[r²SCAN+rVV10] orthorhombic Sc7SbSe5 (space group Cmcm): shear modulus G = 43 GPa, Young's modulus (Y) = 111 GPa
[r2SCAN meta-GGA] cubic SmRh3C (space group Pm-3m): shear modulus G = 76 GPa, Young's modulus (Y) = 202 GPa
[r2SCAN meta-GGA] orthorhombic CsAu3Si2 (space group Pmmn): shear modulus G = 25 GPa, Young's modulus (Y) = 66 GPa
[r2SCAN meta-GGA] rhombohedral InZr4Te8 (space group R-3m): shear modulus G = 17 GPa, Young's modulus (Y) = 38 GPa
[r2SCAN meta-GGA] tetragonal YCu4Ge2 (space group P4_2/mnm): shear modulus G = 42 GPa, Young's modulus (Y) = 113 GPa
[DFT (PBEsol)] cubic Mo24Si7P (space group Im-3): shear modulus G = 136 GPa, Young's modulus (Y) = 349 GPa
[r2SCAN meta-GGA] Ni13Pt2 (space group P-1): shear modulus G = 84 GPa, Young's modulus (Y) = 222 GPa
[r2SCAN meta-GGA] Zr4AuIn3 (space group P4/mmm): shear modulus G = 53 GPa, Young's modulus (Y) = 136 GPa
[r2SCAN meta-GGA] rhombohedral Mn5Co2 (space group R-3m): shear modulus G = 53 GPa, Young's modulus (Y) = 138 GPa
[r2SCAN meta-GGA] monoclinic LiCa7Sn4Se16 (space group C2/m): shear modulus G = 18 GPa, Young's modulus (Y) = 47 GPa
[r2SCAN meta-GGA] TbNiSi2 (space group Cmcm): shear modulus G = 74 GPa, Young's modulus (Y) = 188 GPa
[r2SCAN meta-GGA] monoclinic La3B2N3 (space group P2/m): shear modulus G = 69 GPa, Young's modulus (Y) = 170 GPa